formula; space group; case; theory; remark; result
ZnMo2O7; No. 4; Co_Zn center, in the growth that favours it most; r²SCAN with HSE06 band edges; -; defect formation enthalpy with the Fermi energy at midgap 0.16 eV
SrNiPtGa2; P4/nmm; -; r²SCAN; -; "Pt-site Vzz -8.85 ×10²¹ V/m²; EFG asymmetry parameter η at the Pt site 0.00"
CaSnS2F; P4/nmm; -; r²SCAN with spin–orbit coupling; The undoped crystal's own electrons and holes change the coefficient by 10 μV/K or more up to 10²¹ per cm³ at 300 K, up to 10²¹ at 600 K and up to 10²¹ at 900 K, and the second set's often at heavier doping and lower temperature too. Those values, of which some even have their sign reversed, hang on the overlap, and on giving electrons and holes the same relaxation time. r2SCAN can close a real gap; Seebeck coefficient S (undoped, DOS scattering, 900 K) -1 μV/K
Nb6Cr5Mn; No. 71; -; r²SCAN with spin–orbit coupling; -; "magnetocrystalline anisotropy K 0.0090 MJ/m³; magnetic anisotropy energy (MAE) 0.0017 meV per magnetic atom"